Calculated properties

Co4PdNi in Amm2, (110) slab, d_slab = 4.3 Å by PBEsol => net magnetic moment 1.37 μB/atom
CaFeNiSi2 in I-4m2, (100) slab, d_slab = 11.6 Å by r²SCAN (remark: doubtful) => net magnetic moment 0.20 μB/atom